Calculated properties

DFT-r2SCAN gives LaNi6Al6 in #71 an average net Bader charge per La atom of 1.21 e, an average net Bader charge per Ni atom of -1.31 e and an average net Bader charge per Al atom of 1.11 e.